When GaAl4P2As3 [I-4m2] is calculated with r²SCAN (remark: without LO-TO splitting), the ω_max(Γ) is 440 cm⁻¹.

We ran GGA-PBEsol on Ba2GeS2Se2 [P21/m] and found that its K0 is 32 GPa.

We ran r²SCAN on Li2YSbTe4 [P2/m] and found that its theoretical band-gap energy is 1.12 eV.

We ran HSE06 on KLiSnS2 (potassium lithium tin sulfide) [C2/m] (1 GPa) (remark: without LO-TO splitting) and found that its ω_max(Γ) is 468 cm⁻¹.